Calculations on Cu3NO3Se (space group R3c) with HLE17 yield an electron band mass of 0.71 m_e.
Calculations on magnesium orthogermanate (space group C2/m) with DFT-LDA yield an electron band mass of 0.33 m_e.
Calculations on MgPb4SSe4 (space group I4/m) with DFT (PBEsol) yield an electron band mass of 0.19 m_e.
Calculations on Cu2HgSiSeS2Te (space group Cm) (uniaxial strain ε = +3% along [001]) with r2SCAN meta-GGA yield an electron band mass of 0.14 m_e.
Calculations on Pb7Se5Te2 (space group R3m) with DFT (PBEsol) yield an electron band mass of 0.34 m_e.
With rVV10, we obtain for alpha-tetrathiafulvalene (C6H4S4) (space group P21/c) ((001) biaxial strain, ε_∥ = +1.5%, ε_⊥ = 0) (remark: doubtful) an electron band mass of 1.58 m_e.
Calculations on Cs2Ca2PAs (space group P4mm) with r2SCAN meta-GGA yield an electron band mass of 0.55 m_e.
Calculations on CsTlIn2Cl4 (space group P2/m) with DFT (PBEsol) (remark: doubtful) yield an electron band mass of 0.42 m_e.
With optB88-vdW, we obtain for C22H12N2O2S (space group P-1) (P = 1 GPa) (remark: doubtful) an electron band mass of 4.56 m_e.
Calculations on Fr3CuAg2P2 (space group C2/m) with DFT (PBEsol) yield an electron band mass of 0.28 m_e.
With vdW-DF2, we obtain for Cs3Au2I (space group P4/mmm) an electron band mass of 0.40 m_e.
Calculations on Rb2KCu3Bi2 (space group R-3m) with DFT (PBEsol) (remark: doubtful) yield an electron band mass of 0.43 m_e.
With HSE06+D3, we obtain for POCl3 (space group Pmn21) an electron band mass of 1.20 m_e.
Calculations on C20H16Br2 (space group P-1) (biaxially strained by +1.5% in the (001) plane) with r²SCAN+rVV10 (remark: doubtful) yield an electron band mass of 1.65 m_e.
Calculations on lithium zinc arsenide (space group P63mc) with DFT (PBEsol) yield an electron band mass of 0.15 m_e.
Calculations on ordered Ge1.5Si1.5N4 (space group R3) (uniaxial strain ε = -3% along [0001]) with DFT-LDA yield an electron band mass of 0.67 m_e.